DFT results

Calculations on the reaction Al(CH2CHCH2)(C2H5)2* → Al(CH2CHCH2)(C2H5)* + C2H5* on Al-terminated NiAl(100) with RPBE//rev-vdW-DF2 yield an activation barrier from the adsorbed reactant of 0.49 eV and an energy of the transition state relative to the gas-phase reactant of -0.73 eV.

With ωB97X-D3(BJ), we obtain for the exchange reaction SiH₂I₂(g) + In(CH₃)₃(g) → SiHI₂CH₃(g) + InH(CH₃)₂(g) a reaction entropy at 298 K and 1 bar of -8.0 J/(mol K) and a zero-point contribution to the reaction enthalpy of -0.6 kJ/mol.

With ωB97M-V/SMD//B3LYP-D4, we obtain for the third intermediate in the aqueous oxidation of the Cd-Te bond of Cd(OH)(H2O)2-TeH (a cluster model of CdTe) by Br2 (3 further explicit waters, etchant at 1 mol/L, multistep oxidation; at this point: with the bond whole and no new group other than water on the metal after the oxidant has split) a Cd-Te Wiberg bond order (bond to the leaving group) of 0.31, an intrinsic atomic orbital charge on the central Cd of 1.49 e and an intrinsic atomic orbital charge on the leaving Te of 0.40 e.

With PBEsol ΔSCF on r2SCAN geometries, we obtain for an N atom (bonded to 5 Ti at 2.00 to 2.33 Å; 2.9 Å from the defect's centre; in the electrode's outer plane) at interstitial Cl (2.3 Å into the monoclinic ZrO2(010) from the electrode's outer plane) in a stack of monoclinic ZrO2(010) between TiN(001) electrodes with 5.5 more O per nm² (remark: atoms' shifts narrowly missed their lab check; one small model of the interface) a core-level N 1s binding energy (from the Fermi level, calibrated to one measured line) of 396.58 eV, a core-level N 1s binding-energy shift (relative to the mean line inside the electrode without the defect) of -0.82 eV, an initial-state part of the N 1s shift (relative to the mean line inside the electrode without the defect) of -0.74 eV and a final-state (screening) part of the N 1s shift (relative to the mean line inside the electrode without the defect) of -0.08 eV.